Computed values

Mg3Te2S (space group Cm)
functional: LDA
remark: doubtful: it includes the strain energy of another functional's geometry
mixing energy relative to MgTe and MgS in the R-3m structure: 29.67 meV/atom